Calculated properties

At the HSE level, Al2BaZn in R-3m, No. 166 (remark: doubtful: it includes the strain energy of another functional's geometry) shows a ΔHf of -0.17 eV/atom.
According to WC, Ag8Sb in I4/mmm, No. 139 (remark: doubtful: it includes the strain energy of another functional's geometry) has a ΔHf of 0.02 eV/atom.